Computed values

La3Co2Al3 (space group C2/m), (100) surface, ending in LaAl over Al and, on the other side, ending in Al over La by r²SCAN -> mean E_surf 0.79 J m-2, mean tensile surface stress averaged over in-plane directions 1.1 N/m
tetragonal CoNiSi4 (space group P4/mmm, tetragonal), (001) surface plane, top layer 2 Si, then Co and, on the other side, top layer Ni, then 2 Si by r²SCAN -> mean E_surf 2.23 J m-2, mean tensile surface stress averaged over in-plane directions 0.8 N/m
hexagonal CoNb3S6 (space group P6322, hexagonal), (10-11) surface plane, top layer S, then Nb, S, S, Nb, S and Co and, on the other side, top layer S, then Nb, S, S, Nb, S, S, Nb, S and Co by r²SCAN -> mean E_surf 1.39 J m-2, mean tensile surface stress averaged over in-plane directions 0.2 N/m
tetragonal La2Ti3VO10 (space group I-4m2, tetragonal), (001) surface plane, top layer O, then La, O, O, Ti, O and V and, on the other side, top layer TiO2, then O, La, O, O, Ti, O and V by r²SCAN -> mean E_surf 1.32 J m-2, mean tensile surface stress averaged over in-plane directions 1.8 N/m
Zr6CN3 (space group R3), (10-10) surface, ending in Zr6CN3 over Zr6CN3 by r²SCAN -> mean E_surf 2.30 J m-2, mean tensile surface stress averaged over in-plane directions 0.2 N/m
monoclinic La5Sn2O12 (space group C2/m, monoclinic), (100) surface plane, top layer a half-occupied layer of O, then 2 O and 2 La and, on the other side, top layer a half-occupied layer of O, then LaSn2O4 by r²SCAN -> mean E_surf 0.95 J m-2, mean tensile surface stress averaged over in-plane directions 1.1 N/m
tetragonal Sr2CaAg2 (space group P4/mbm, tetragonal), (110) surface plane, top layer 2 Ca, then Sr and, on the other side, top layer Sr, then Ag by r²SCAN -> mean E_surf 0.60 J m-2, mean tensile surface stress averaged over in-plane directions 0.6 N/m
Y10IrAl3 (space group P63/mmc), (10-10) surface, ending in 2 Y over Y and, on the other side, ending in Y over 2 Al by r²SCAN -> mean E_surf 1.14 J m-2, mean tensile surface stress averaged over in-plane directions 1.4 N/m
orthorhombic CuAlSeS (space group I212121, orthorhombic), (011) surface plane, top layer Se, then Al and, on the other side, top layer Cu, then S by r²SCAN -> mean E_surf 0.55 J m-2, mean tensile surface stress averaged over in-plane directions -0.2 N/m
tetragonal HfTiO4 (space group I-4m2, tetragonal), (101) surface plane, top layer O, then Hf and, on the other side, top layer O, then Ti by r²SCAN -> mean E_surf 0.83 J m-2, mean tensile surface stress averaged over in-plane directions 1.2 N/m
tetragonal Fe3Co (space group P4/mmm, tetragonal), (100) surface plane, top layer 2 Fe, then FeCo and, on the other side, top layer FeCo, then 2 Fe by r²SCAN -> mean E_surf 2.66 J m-2, mean tensile surface stress averaged over in-plane directions 1.9 N/m
trigonal MgSb4Te7 (space group P-3m1, trigonal), (0001) surface plane, top layer Te, then Sb, Te and Mg and, on the other side, top layer Te, then Sb, Te and Sb by r²SCAN+rVV10 -> mean E_surf 0.16 J m-2, cleavage energy Ecl 20.4 meV Å⁻², mean tensile surface stress averaged over in-plane directions 0.2 N/m
rhombohedral ZrCo3B2 (space group R-3m, rhombohedral), (01-12) surface plane, top layer 2 Co, then ZrCoB2 and, on the other side, top layer Zr, then CoB2 by r²SCAN -> mean E_surf 3.10 J m-2, mean tensile surface stress averaged over in-plane directions 2.8 N/m
orthorhombic In3Se2 (space group Fdd2, orthorhombic), (101) surface plane, top layer Se, then 2 In and, on the other side, top layer In, then Se by r²SCAN+rVV10 -> mean E_surf 0.41 J m-2, mean tensile surface stress averaged over in-plane directions 0.1 N/m
hexagonal BaNi9P5 (space group P63/mmc, hexagonal), (10-10) surface plane, top layer a half-occupied layer of P, then 2 Ni by r²SCAN -> mean E_surf 1.64 J m-2, mean tensile surface stress averaged over in-plane directions 0.6 N/m
cubic HfRuIrGa (space group F-43m, cubic), (111) surface plane, top layer a half-occupied layer of Ru, then Hf and, on the other side, top layer a half-occupied layer of Ru, then Ga by r²SCAN -> mean E_surf 2.78 J m-2, mean tensile surface stress averaged over in-plane directions 2.7 N/m
tetragonal MgZr2Ti (space group P4/mmm, tetragonal), (100) surface plane, top layer 2 Zr, then MgTi and, on the other side, top layer MgTi, then 2 Zr by r²SCAN -> mean E_surf 1.74 J m-2, mean tensile surface stress averaged over in-plane directions 1.7 N/m
orthorhombic YAgHfS4 (space group Imma, orthorhombic), (110) surface plane, top layer a half-occupied layer of Ag, then S by r²SCAN -> mean E_surf 0.54 J m-2, mean tensile surface stress averaged over in-plane directions 0.2 N/m
Ti3NiAl2O (space group Fd-3m), (110) surface, ending in half a plane of Al over 2 Ti and, on the other side, ending in half a plane of Al over Ti2NiAl2O by r²SCAN -> mean E_surf 2.23 J m-2, mean tensile surface stress averaged over in-plane directions 1.9 N/m
monoclinic Ag2InGaTe2Se2 (space group C2, monoclinic), (110) surface plane, top layer Se, then In and, on the other side, top layer Ag, then Te by r²SCAN+rVV10 -> mean E_surf 0.41 J m-2, mean tensile surface stress averaged over in-plane directions 0.2 N/m
hexagonal DyAgPb (space group P63mc, hexagonal), (0001) surface plane, top layer a half-occupied layer of Dy, then Ag and, on the other side, top layer a half-occupied layer of Dy, then Pb by r²SCAN -> mean E_surf 1.20 J m-2, mean tensile surface stress averaged over in-plane directions -0.6 N/m
tetragonal La7GaBi2N2 (space group I4/mmm, tetragonal), (101) surface plane, top layer Bi, then La and, on the other side, top layer La, then LaN, La and LaN by r²SCAN+rVV10 -> mean E_surf 0.97 J m-2, mean tensile surface stress averaged over in-plane directions 1.2 N/m
hexagonal CaP (space group P-62m, hexagonal), (11-20) surface plane, top layer Ca, then 2 Ca and 6 P and, on the other side, top layer 2 Ca, then Ca and 6 P by r²SCAN (remark: The ionisation energy lies outside the usual range, so it may be wrong) -> mean E_surf 0.83 J m-2, mean tensile surface stress averaged over in-plane directions 0.2 N/m
rhombohedral Hf2RhAl3 (space group R-3m, rhombohedral), (01-12) surface plane, top layer a half-occupied layer of Hf, then 2 Al and, on the other side, top layer a half-occupied layer of Hf, then RhAl by r²SCAN -> mean E_surf 2.10 J m-2, mean tensile surface stress averaged over in-plane directions 1.4 N/m
L12 CrPt3, (110) surface plane, top layer CrPt, then 2 Pt and, on the other side, top layer 2 Pt, then CrPt by r²SCAN -> mean E_surf 2.18 J m-2, mean tensile surface stress averaged over in-plane directions 1.5 N/m
cubic MgGa5O8 (space group F-43m, cubic), (310) surface plane, top layer 2 O, then MgGa3 and, on the other side, top layer Ga2O4, then 2 O by r²SCAN -> mean E_surf 0.77 J m-2, mean tensile surface stress averaged over in-plane directions 2.1 N/m
monoclinic BaNi2S4 (space group P21/m, monoclinic), (100) surface plane, top layer Ba, then 2 S and, on the other side, top layer S, then S and 2 Ni by r²SCAN -> mean E_surf 0.67 J m-2, energy of filled surface states above the top of the valence band 0.21 eV, unoccupied surface-state position below the conduction band edge 0.14 eV, mean tensile surface stress averaged over in-plane directions 0.4 N/m
tetragonal SrPdAgGe2 (space group I-4m2, tetragonal), (101) surface plane, top layer Sr, then Pd and, on the other side, top layer Ag, then Ge by r²SCAN -> mean E_surf 0.95 J m-2, mean tensile surface stress averaged over in-plane directions 0.8 N/m
C14 SrMg2, (0001) surface plane, top layer Mg, then Sr and, on the other side, top layer Sr, then 3 Mg by r²SCAN -> mean E_surf 0.71 J m-2, mean tensile surface stress averaged over in-plane directions 0.6 N/m
Mo2TeSe2S (space group P3m1), (0001) surface, ending in Se over Mo, Se, Se, Mo, Se and Te and, on the other side, ending in S over Mo, S and Te by r²SCAN+rVV10 -> mean E_surf 0.19 J m-2, cleavage energy Ecl 23.9 meV Å⁻², mean tensile surface stress averaged over in-plane directions 0.1 N/m
triclinic Sr3OsO6 (space group P-1, triclinic), (010) surface plane, top layer Sr, then O and, on the other side, top layer O, then Sr by r²SCAN -> mean E_surf 1.01 J m-2, mean tensile surface stress averaged over in-plane directions 1.4 N/m
tetragonal FeCo3 (space group P4/mmm, tetragonal), (001) surface plane, top layer Fe, then Co and, on the other side, top layer Co, then Co and Co by r²SCAN -> mean E_surf 2.54 J m-2, mean tensile surface stress averaged over in-plane directions 1.8 N/m